Crystal & Case & Functional & Remark & Result \\
\hline
aqueous [WO$_{3}$(OH)]⁻ + C$_{2}$H$_{6}$O$_{2}$ ⇌ [WO$_{2}$(C$_{2}$H$_{4}$O$_{2}$)(OH)(H$_{2}$O)]⁻ & ligand, in any protonation state: ethylene glycol & ωB97M-V/SMD//B3LYP-D4 with 12 explicit outer waters plus a DLPNO-CCSD(T) correction found without them & not checked against measurements, and ωB97M-V/SMD's mean absolute error on binding constants is 2.5 log units & base-10 logarithm of the equilibrium constant at 25 °C 2.9 \\
aqueous equilibrium [VO(C2HO4)(OH)(H2O)2]⁺ + C2H2O4 ⇌ [VO(C2HO4)(C2H2O4)(OH)(H2O)2]⁺ & ligand, in any protonation state: oxalate & PBE0-D3(BJ)/SMD//B3LYP-D4 with no outer waters & not checked against measurements, and ωB97M-V/SMD's mean absolute error on binding constants is 9.3 log units & base-10 logarithm of the equilibrium constant at 25 °C -4.3 \\
complexation reaction [Ge(OH)$_{4}$] + C$_{6}$H$_{5}$NO$_{2}$ → [Ge(C$_{6}$H$_{4}$NO$_{2}$)(OH)$_{3}$(H$_{2}$O)] in water & ligand, in any protonation state: picolinate & ωB97M-V/SMD//B3LYP-D4 with 12 explicit outer waters & not checked against measurements, and ωB97M-V/SMD's mean absolute error on binding constants is 2.5 log units & base-10 logarithm of the equilibrium constant at 25 °C 4.0; standard Gibbs free energy of reaction at 25 °C -22.6 kJ mol⁻¹ \\
the aqueous equilibrium [ReO3(OH)(H2O)] + C2H2O4 ⇌ [ReO3(C2HO4)(H2O)2] & ligand, in any protonation state: oxalate & ωB97M-V/C-PCM//B3LYP-D4 with no outer waters & not checked against measurements, and ωB97M-V/SMD's mean absolute error on binding constants is 9.3 log units & base-10 logarithm of the equilibrium constant at 25 °C -3.3 \\